With HSE, we obtain for Ba5SrS6 (space group #12) a computed energy band gap of 3.16 eV.
Calculations on ZrNi2Si (space group #194) with MACE-MPA-0 (machine-learned potential) yield a Hill shear modulus of 94.22 GPa, an E_VRH of 239.4 GPa, a stiffness matrix element C11 of 310.3 GPa, a stiffness matrix element C12 of 146.8 GPa, a stiffness matrix element C13 of 86.30 GPa and a stiffness matrix element C33 of 310.9 GPa.
Calculations on Mg4MnNi7 (space group #20) (middle dopant pair) with HISS (remark: doubtful) yield a DOS spin polarization near E_F of -13.05 % and a cell spin magnetic moment of 15.17 μB.
Calculations on InGaSe3 (space group P21/m) with LDA yield an average electron effective mass of 0.10 m_e.
Calculations on a slab model of the (10-10) surface of Y3PtZn3Si2 (thickness: approx. 12 Å, indexing: ordered cell, substitution: La for outermost Y) with HSE12 yield an electron work function of 2.53 eV.
With HSE, we obtain for a tantalum substitutional on scandium in ScRuGa5 (space group #123) (1/4 substitution) a density of states within about 0.4 eV of the Fermi energy of 0.296 states/eV per atom.
With r²SCAN, we obtain for Y2PtNi3Si4 (space group #115) a density of states within about 0.4 eV of the Fermi energy of 0.442 states/eV per atom.
With GGA-PBEsol, we obtain for a neutral iron vacancy in Mn2FeSi (space group #139) (32 atoms per supercell, pure elements as reference) (remark: doubtful) a formation enthalpy of 1.21 eV.